DFT results

CdGeN2 [P3m1], (11-20) surface, 9.8 Å film by PBEsol -> surface energy 0.6 J/m2